First-principles data

Task: estimate the DFT-HSE06 result for CaPt2Ge2 (space group P4/nmm, #129) (remark: not checked against measurements; the lattice has imaginary phonons at 295 K in one or more functionals).
Answer: ρλ along the a axis at constant λ 9.88 ×10⁻¹⁶ Ω m², resistivity–mean free path product for transport along c, constant-λ approximation 51.6 ×10⁻¹⁶ Ω m² and product of bulk resistivity and electron mean free path, averaged over current directions, with constant mean free path 13.5 ×10⁻¹⁶ Ω m²

Q: What does DFT-PBEsol give for LuNi4As2 (space group P42/mnm, #136) (structure optimized with r2SCAN)?
A: The ρλ along the a axis at constant λ is 23.6 ×10⁻¹⁶ Ω m², the resistivity–mean free path product for transport along c, constant-λ approximation is 11.2 ×10⁻¹⁶ Ω m² and the ρ·λ (constant-MFP model, with ρ taken as 3/Tr σ) is 17.3 ×10⁻¹⁶ Ω m².

Q: What does LAK give for ZrTi2O (space group Cmmm, #65) (r2SCAN-optimized geometry with lattice parameters c < a < b)?
A: The ρλ along the a axis at constant λ is 11.3 ×10⁻¹⁶ Ω m², the resistivity–mean free path product for transport along b, constant-λ approximation is 14.8 ×10⁻¹⁶ Ω m², the resistivity–mean free path product for transport along c, constant-λ approximation is 22.8 ×10⁻¹⁶ Ω m² and the ρ·λ (constant-MFP model, with ρ taken as 3/Tr σ) is 15.0 ×10⁻¹⁶ Ω m².

Q: What does LAK give for triclinic IrTe2 (space group P-1) (r2SCAN structure, axes a < b < c) (remark: without dispersion, so weakly bound layers or chains may lie too far apart)?
A: The ρ·λ (constant-MFP model, with ρ taken as 3/Tr σ) is 29.2 ×10⁻¹⁶ Ω m².